First-principles data

| crystal | space group | theory | result |
|---|---|---|---|
| Sc4NSe2S | P2/m | r2SCAN | Sc 3d orbital occupancy per atom 1.7; occupied Sc 3d band centre relative to E_F -3.17 eV; N 2p orbital occupancy per atom 4.3; occupied N 2p band centre relative to E_F -4.38 eV; Se 4p orbital occupancy per atom 4.8; occupied Se 4p band centre relative to E_F -4.53 eV |
| NiLaAs₂ | Cmcm, No. 63 | r2SCAN | interband contribution to ε_2 at 3 eV 12; interband contribution to ε_2 at 5 eV 8.4 |
| Co₂Y₅Si | I4/mcm, No. 140 | r2SCAN | maximum integrated spin magnetization within an atomic sphere 1.37 μ_B; stabilization energy of the best altermagnetic state over the best competing magnetic state -60 meV per magnetic atom |
| IrRh₅Zr₆ | Immm, No. 71 | r2SCAN | plasma energy ħω_p 4.50 eV; rms Fermi velocity ⟨v_F²⟩^(1/2) 4.15 ×10⁵ m/s; resistivity–mean free path product (ρλ) 10.7 ×10⁻¹⁶ Ω m²; min. plasma freq. 3.87 eV; ħω_p (max) 5.26 eV; resistivity scaling figure of merit ρλ for the best axis 8.02 ×10⁻¹⁶ Ω m² |
| BeMo₃TaB₃ | Amm2, No. 38 | r2SCAN | Bader volume averaged over Ta sites 11.9 Å3; Bader volume averaged over Mo sites 14.2 Å3; Bader volume averaged over Be sites 2.8 Å3; Bader volume averaged over B sites 9.6 Å3 |
| BaTbMn2O5 | P4/nmm | r²SCAN+U | max. spin moment in a sphere (excl. 4f moments) 3.87 μ_B |
| Mg₂GeBi | R3m, No. 160 | r²SCAN+rVV10 | ε_1 at 633 nm 11; Im(ε) at 633 nm 13 |
| C₈H₈CoN₄O₂S₂ | P2₁/c, No. 14 | r²SCAN+rVV10 | principal EFG component V_zz at the Co site -14.0 ×10²¹ V/m²; EFG asymmetry parameter η at the Co site 0.34; abs(C_Q) for Co 142 MHz; highest ν_NQR(Co) 30.1 MHz; principal EFG component V_zz at the O site 25.4 ×10²¹ V/m²; EFG asymmetry parameter η at the O site 0.56 |
| Co₅W | P-62m, No. 189 | r2SCAN | interband contribution to ε_2 at 0.5 eV 95; interband contribution to ε_2 at 0.75 eV 52; interband contribution to ε_2 at 1 eV 37; interband contribution to ε_2 at 1.25 eV 39; interband contribution to ε_2 at 1.5 eV 40; interband contribution to ε_2 at 2 eV 31 |
| BaK₃Rb₂Br₆ | C2/m, No. 12 | r²SCAN+rVV10 | DOS(E_F) 0.27 per eV per atom |
| CuNiMg₄La₂ | Amm2, No. 38 | r2SCAN | DOS(E_F) 0.46 per eV per atom |
| PbCuAs2O7 | P21/c | r2SCAN | shortest As–O bond length 1.66 angstrom; shortest Cu–O bond length 1.95 angstrom; shortest Pb–O bond length 2.49 angstrom |
| C₁₃H₁₁Cl₂CuN₃OS | P-1, No. 2 | r²SCAN+rVV10 | average volume per atom 11.1 Å³ per atom |
| Ti₂CuBa₂F₁₄ | C2/c, No. 15 | r2SCAN | saturation magnetic polarisation J_s 0.042 T |
| Cu₂UO₁₀P₂ | C2/m, No. 12 | HSE06 | theoretical bandgap energy 4.04 eV |
| NpCoF₆ | R-3m, No. 166 | r²SCAN+U | E_form -3.31 eV/atom |